Computed values

| Formula | Symmetry | System | observed | Method | Remark | Result |
|---|---|---|---|---|---|---|
| WMoAl2 | P4mm | (110) surface, 11.4 Å film | - | PET-OMAD-S (machine-learned potential) | - | specific surface energy 2.18 J m-2 |
| barium germanate(100) surface | P2_12_12_1 | slab thickness = 4.6 Å | - | DFT (r2SCAN) | - | specific surface energy 0.59 J m-2 |
| Ga5Ba | - | (10-10)-oriented film, ca. 8 Å thick, outermost gallium exchanged for aluminum | - | DFT (r2SCAN) | doubtful | density of states within about 0.2 eV of the Fermi energy 0.270 states/eV per atom |
| AgScSrSeTe2 | Cmcm | - | - | DFT-PBEsol | - | conduction-band effective mass 0.56 m_0 |
| lutetium scandate | P6_3/mmc | - | - | hybrid DFT (HSE06) | - | computed energy gap 4.80 eV |
| Ge2SeTe | - | two-dimensional (2D) nanosheet | - | hybrid DFT (HSE06) | - | computed energy gap 0.87 eV |
| Ag2SeO4 | Fddd | Li substituting for Ag, 1 in 8 | - | optB88-vdW | doubtful: it includes the strain energy of another functional's geometry | energy of substitution -3.29 eV |
| Sr2SnO4 | Cmce | W substituting for Sn, 1 in 4 | - | DFT (r2SCAN) | doubtful | maximum site-projected spin moment 1.026 μ_B |
| Mo5Se8Te2 | - | neutral Se vacancy (site 7 of 8) in a sheet, 30-atom cell | - | DFT (r2SCAN) | - | ionization potential (IP) 5.31 eV |
| Nb2PdTe5Se | Cm | - | - | hybrid DFT (HSE06) | - | computed energy gap 0.00 eV |
| Al2GaInN4 | Amm2 | As_N defect (next to 2 Al and 2 Ga), site fraction 1/32 | - | hybrid DFT (HSE06) | - | energy of substitution 2.00 eV |
| ZnSrSi | P6_3/mmc | Ge_Si defect, site fraction 1/8 | - | AM05 | doubtful: it includes the strain energy of another functional's geometry | energy of substitution -0.28 eV |
| Ca2ScOsO6 | P21/c | (010) surface, 5.6 Å film | - | HISS | not the ground state | computed energy gap 3.33 eV |
| Cr2NbSe6 | C2/m | V_Se^0 defect (next to 3 Cr), 27-atom host supercell | - | rVV10 | - | density of states within about 0.4 eV of the Fermi energy 0.453 states/eV per atom; DOS spin polarization near EF 35.20 %; total spin moment per cell 16.18 μ_B; maximum site-projected spin moment 2.688 μ_B |
| potassium bromide | R3m | - | KBr (rocksalt, Fm-3m): density 2.75 g/cm³ | hybrid DFT (HSE06) | - | cell length a 4.607 Å; length of lattice vector c 24.28 Å; volumetric mass density 2.657 g cm⁻³; mean nearest-neighbour distance 3.326 Å; average distance d_avg from K to the 6 nearest atoms 3.342 Å |
| Mo5NbTa2 | I4/mmm | - | - | DFT (r2SCAN) | - | density of states within about 0.2 eV of the Fermi energy 0.510 states/eV per atom |